Computed values

* monoclinic Rb3LuF6 (P21/c, no. 14): r²SCAN ΔEf -3.55 eV/atom